When Ba2ZrTiO6 (space group #99) (-2% uniaxial deformation along [100]) is calculated with DFT-LDA, the c-axis lattice parameter is 4.148 Å, the calculated density is 6.412 g/cm³, the average nearest-neighbor distance is 2.104 Å, the min. Ti–1NN distance is 1.802 Å, the distance from Ti to its farthest first-shell neighbor is 1.938 Å and the avg. transverse strain εT is 0.573 %.
When Hf2MoN3 (space group #164) is calculated with GGA-PBE, the atomic volume is 11.2 Å³/atom.
We ran PBE+D3(BJ) on AlB3N2P2 (space group #44) and found that its unit-cell edge length a is 2.984 Å, its cell length b is 15.05 Å, its c-axis lattice parameter is 5.005 Å, its calculated density is 2.208 g/cm³ and its average nearest-neighbor distance is 1.703 Å.
When Pb2TiCrO6 (space group #123) is calculated with SCAN (remark: doubtful: it includes the strain energy of another functional's geometry), the formation energy per atom is -2.15 eV per atom.
When Sr2ZrTiO6 (space group #87) is calculated with HSE, the calculated lowest direct band-gap energy E_dir is 4.299 eV.
When EuIn2Al2 (space group #44) is calculated with GGA-PBEsol (remark: doubtful), the electronic density of states near the Fermi level (within about 0.2 eV) is 0.384 states/eV per atom and the spin polarization around the Fermi energy is 29.47 %.
When Pb2TiRuO6 (space group #87) is calculated with GGA-PBE, the calculated density is 8.737 g/cm³, the average nearest-neighbor distance is 2.125 Å, the unit-cell edge length a is 5.606 Å, the c-axis lattice parameter is 7.974 Å and the average distance from the Pb site to its 12 nearest neighbors is 2.811 Å.
When WSSe (space group #156) is calculated with rev-vdW-DF2, the unit-cell edge length a is 3.234 Å, the c-axis lattice parameter is 25.49 Å, the calculated density is 8.482 g/cm³ and the average nearest-neighbor distance is 2.472 Å.
When Hg2ZnTe3 (space group #5) ([001] axis strained by +1%, remaining dimensions unchanged) is calculated with DFT-LDA, the calculated E_gap is 0.41 eV.
We ran Stillinger-Weber (force field) on zinc telluride (under biaxial strain of +2.4% in the (001) plane, other dimensions fixed) and found that its lowest optical phonon frequency at Γ (imaginary shown as negative) is 266.6 cm⁻¹.
We ran PBE+SOC on TiW3 (space group Ama2) and found that its formation energy per atom is 0.06 eV per atom.
When CdZnAl4O8 (space group #216) (+3% uniaxial deformation along [110]) is calculated with MACE-MPA-0 (machine-learned potential), the atomic volume is 10.4 Å³/atom.